{"formula": "cubic HfPbO3", "case": "P = 5 GPa", "xc": "PBE", "bulk modulus K [GPa]": 187, "measured": "HfPbO3 (orthorhombic perovskite, Pbam) at ambient pressure: bulk modulus = 142 GPa"}
{"formula": "ScYO3", "sg": "R-3", "xc": "LDA", "bulk modulus K [GPa]": 174}
{"formula": "orthorhombic Ga4CdAu", "sg": "#31", "xc": "PET-OMat-S (machine-learned potential)", "bulk modulus K [GPa]": 47}
{"formula": "tetragonal VRuSi4", "sg": "#123", "xc": "SevenNet-0 (machine-learned potential)", "bulk modulus K [GPa]": 144}
{"formula": "BeVN2", "sg": "P63/mmc", "xc": "MACE-MPA-0 (machine-learned potential)", "bulk modulus K [GPa]": 249}
{"formula": "tetragonal SnZrSrBaO6", "sg": "#129", "xc": "rigid-ion Morse (force field)", "bulk modulus K [GPa]": 168}
{"formula": "zinc-blende GaAs", "xc": "r²SCAN", "bulk modulus K [GPa]": 72, "measured": "bulk modulus = 75 GPa (cubic)"}
{"formula": "tetragonal Bi2AlTl", "sg": "#123", "xc": "PET-OMAD-S (machine-learned potential)", "bulk modulus K [GPa]": 50}